* α-cristobalite SiO2(101) at a surface fluorine density of 4.9 nm⁻², etch step (*O)2SiF2 + H(g) → (*O)SiHF2 + *O• (H• breaking the Si-O back bond, from the Si side; once the site has reacted with 1 HF), cell area 1.63 nm²: transition-state theory on HSE06-D3(BJ)//r²SCAN+rVV10 (remark: this method missed its lab check on barriers; semilocal DFT tends to lower or remove radicals' barriers) log10 of the rate of passing over the activation barrier in s⁻¹ per available site, gas reactant at 1 Torr, 25 °C -39.9, log10 of the rate of passing over the activation barrier in s⁻¹ per available site, gas reactant at 1 Torr, 250 °C -20.6, log10 of the rate of passing over the activation barrier in s⁻¹ per available site, gas reactant at 1 Torr, 600 °C -10.4
* clean Si(001)-2×1, reaction B2H6(g) → BH3* + BH3* (dissociative adsorption; the two halves go to opposite ends of two neighbouring dimers) at whichever two nearby dimer atoms give the lowest path (bare Si and bare Si), 2.36 nm² cell: transition-state theory on r²SCAN+rVV10 (remark: this method missed its lab check on barriers) log10 of the gas-surface reaction rate in s⁻¹ per free site at a reactant gas pressure of 1 Torr and 400 °C 3.3, log10 of the gas-surface reaction rate in s⁻¹ per free site at a reactant gas pressure of 1 Torr and 600 °C 3.1, log10 of the gas-surface reaction rate in s⁻¹ per free site at a reactant gas pressure of 1 Torr and 800 °C 3.0, log10 of the gas-surface reaction rate in s⁻¹ per free site at a reactant gas pressure of 1 Torr and 1000 °C 3.0, base-10 logarithm of the rate constant (s⁻¹) at 400 °C, with an intermediate as the initial state 7.7, base-10 logarithm of the rate constant (s⁻¹) at 600 °C, with an intermediate as the initial state 9.0
* 2×1 reconstruction of the clean Si(001) surface, reaction Ge2H6(g) → Ge2H5* + H* (dissociative adsorption; Ge2H5 goes to the Ge atom and H to the Si atom) at neighbouring atoms of two dimers in one row (bare Si and bare Ge), surface supercell of 2.36 nm²: transition-state theory on r²SCAN+rVV10 (remark: this method missed its lab check on barriers) log10 of the gas-surface reaction rate in s⁻¹ per free site at a reactant gas pressure of 1 Torr and 400 °C 3.9, log10 of the gas-surface reaction rate in s⁻¹ per free site at a reactant gas pressure of 1 Torr and 600 °C 3.2, log10 of the gas-surface reaction rate in s⁻¹ per free site at a reactant gas pressure of 1 Torr and 800 °C 2.9, log10 of the gas-surface reaction rate in s⁻¹ per free site at a reactant gas pressure of 1 Torr and 1000 °C 2.6, log10[k(400 °C)/s⁻¹], starting from the adsorbed state 10.1, log10[k(600 °C)/s⁻¹], starting from the adsorbed state 10.4